First-principles data

MgTa2C [P63/mmc] / MACE-MPA-0 (machine-learned potential) / G<sub>VRH</sub> 58.03 GPa / Hill Young's modulus E<sub>H</sub> 152.5 GPa / elastic stiffness coefficient c<sub>11</sub> 256.2 GPa / elastic stiffness coefficient c<sub>12</sub> 120.4 GPa / elastic stiffness coefficient c<sub>13</sub> 78.10 GPa / elastic stiffness coefficient c<sub>33</sub> 190.5 GPa
Ga<sub>3</sub>In<sub>3</sub>P<sub>5</sub>As [P3m1, trigonal] / PBEsol / G<sub>VRH</sub> 37.50 GPa / Hill Young's modulus E<sub>H</sub> 95.63 GPa / elastic stiffness coefficient c<sub>11</sub> 125.4 GPa / elastic stiffness coefficient c<sub>12</sub> 44.49 GPa / elastic stiffness coefficient c<sub>13</sub> 38.28 GPa
NbZr<sub>3</sub>Si<sub>2</sub>C<sub>2</sub> [P3m1, trigonal] / PET-OMat-S (machine-learned potential) / G<sub>VRH</sub> 88.74 GPa / Hill Young's modulus E<sub>H</sub> 223.6 GPa / elastic stiffness coefficient c<sub>11</sub> 250.5 GPa / elastic stiffness coefficient c<sub>12</sub> 96.90 GPa / elastic stiffness coefficient c<sub>13</sub> 108.9 GPa / elastic stiffness coefficient c<sub>33</sub> 269.2 GPa
MnVK<sub>2</sub>F<sub>6</sub> [Fm-3m, cubic] / PBEsol / G<sub>VRH</sub> 27.49 GPa / Hill Young's modulus E<sub>H</sub> 73.43 GPa / elastic stiffness coefficient c<sub>11</sub> 136.7 GPa / elastic stiffness coefficient c<sub>12</sub> 43.24 GPa / elastic stiffness coefficient c<sub>44</sub> 19.00 GPa / highest spin magnetic moment among all atomic sites 4.354 μ_B
GeBiTe<sub>3</sub> [R-3, rhombohedral] / PBEsol+D3(BJ) / G<sub>VRH</sub> 21.49 GPa / Hill Young's modulus E<sub>H</sub> 54.53 GPa / elastic stiffness coefficient c<sub>11</sub> 73.17 GPa / elastic stiffness coefficient c<sub>12</sub> 21.94 GPa / elastic stiffness coefficient c<sub>13</sub> 28.32 GPa / elastic stiffness coefficient c<sub>33</sub> 52.73 GPa
ScYCS [P-6m2, hexagonal] / HISS / G<sub>VRH</sub> 87.91 GPa / Hill Young's modulus E<sub>H</sub> 214.3 GPa / elastic stiffness coefficient c<sub>11</sub> 244.4 GPa / elastic stiffness coefficient c<sub>12</sub> 76.57 GPa / elastic stiffness coefficient c<sub>13</sub> 56.51 GPa / elastic stiffness coefficient c<sub>33</sub> 277.1 GPa
In<sub>7</sub>As<sub>2</sub>Sb<sub>5</sub> [R3m, rhombohedral] / PBEsol / G<sub>VRH</sub> 20.81 GPa / Hill Young's modulus E<sub>H</sub> 54.16 GPa / elastic stiffness coefficient c<sub>11</sub> 76.55 GPa / elastic stiffness coefficient c<sub>12</sub> 32.59 GPa / elastic stiffness coefficient c<sub>13</sub> 26.72 GPa / elastic stiffness coefficient c<sub>33</sub> 83.36 GPa
ordered GaP<sub>0.8</sub>As<sub>0.2</sub> [I-4, tetragonal] / GFN1-xTB (tight binding) / G<sub>VRH</sub> 36.91 GPa / Hill Young's modulus E<sub>H</sub> 93.50 GPa / elastic stiffness coefficient c<sub>11</sub> 108.7 GPa / elastic stiffness coefficient c<sub>12</sub> 42.01 GPa / elastic stiffness coefficient c<sub>13</sub> 49.43 GPa / elastic stiffness coefficient c<sub>33</sub> 101.2 GPa
AlGaHgTeS<sub>2</sub>Se [P1, triclinic] / SevenNet-l3i5+D3(BJ) (machine-learned potential) / G<sub>VRH</sub> 15.86 GPa / Hill Young's modulus E<sub>H</sub> 41.77 GPa / maximum zone-centre vibrational frequency of the computational cell 431.2 cm-1 / enthalpy of mixing ΔH<sub>mix</sub> from the P1 end members HgGaAlS<sub>3</sub>Se and HgGaAlTe<sub>3</sub>Se 13.21 meV/atom / Poisson's ratio ν<sub>H</sub> in the Hill approximation 0.317 / polycrystalline longitudinal elastic wave velocity v<sub>l</sub> 3.348 km s⁻¹
IrYP [P-62m, hexagonal] / PET-OMat-S (machine-learned potential) / G<sub>VRH</sub> 60.31 GPa / Hill Young's modulus E<sub>H</sub> 160.0 GPa / elastic stiffness coefficient c<sub>11</sub> 235.3 GPa / elastic stiffness coefficient c<sub>12</sub> 103.6 GPa / elastic stiffness coefficient c<sub>13</sub> 121.4 GPa / elastic stiffness coefficient c<sub>33</sub> 222.6 GPa
Zn<sub>2</sub>SrO<sub>3</sub> [Immm, orthorhombic] / PBEsol / G<sub>VRH</sub> 57.60 GPa / Hill Young's modulus E<sub>H</sub> 150.8 GPa / Poisson's ratio ν<sub>H</sub> in the Hill approximation 0.309 / polycrystalline longitudinal elastic wave velocity v<sub>l</sub> 5.870 km s⁻¹ / shear sound speed (polycrystalline) 3.086 km s⁻¹
Rb<sub>4</sub>SiCN<sub>4</sub> [C2/m, monoclinic] / PET-MAD-S 1.6 (machine-learned potential) / G<sub>VRH</sub> 9.58 GPa / Hill Young's modulus E<sub>H</sub> 25.32 GPa / Poisson's ratio ν<sub>H</sub> in the Hill approximation 0.322 / polycrystalline longitudinal elastic wave velocity v<sub>l</sub> 3.404 km s⁻¹ / shear sound speed (polycrystalline) 1.744 km s⁻¹ / elastic Debye temperature θ<sub>D</sub> 204.2 K